Simulation summary

1. Na6TeSeH2 (Fm-3m): HSE06 mean electron effective mass 0.30 m_e
2. Ca6Si2SO (C2/m): mBJ mean electron effective mass 0.34 m_e
3. Cu2MgSiSSe3 (Cm): r2SCAN mean electron effective mass 0.19 m_e
4. NaKRbSb (P-3m1): r2SCAN mean electron effective mass 0.16 m_e
5. sodium tin tribromide (Cmc21), two-dimensional (2D) nanosheet, number of layers: 2: rVV10 mean electron effective mass 0.40 m_e
6. SnIn2TeO8 (Cmmm): r2SCAN mean electron effective mass 0.22 m_e
7. Mo2SSe2Te (Cm): r2SCAN+D3(BJ) mean electron effective mass 0.62 m_e
8. Al4SeS3Cl4 (P3m1): r2SCAN+D3(BJ) mean electron effective mass 0.48 m_e
9. GaCd2CuTe4 (I-42m): PBEsol mean electron effective mass 0.04 m_e
10. Hf2Pt2AlBi (I-42d): PBEsol mean electron effective mass 0.62 m_e
11. TlCdAsBr6 (P312): LDA mean electron effective mass 1.26 m_e
12. Pb4SSe2Te (R3m): optPBE-vdW (remark: doubtful) mean electron effective mass 0.14 m_e
13. SnPb2Mg2S5 (R3m): r2SCAN mean electron effective mass 0.33 m_e
14. TiSnSi2O8 (Pmmm): LDA+U mean electron effective mass 0.89 m_e
15. chromium disulfide (R3m), two-dimensional (2D) nanosheet, number of layers: 4: LAK mean electron effective mass 0.86 m_e
16. Rb2Na2Pb4Sb3As (Cm): HSE06 (remark: doubtful) mean electron effective mass 0.22 m_e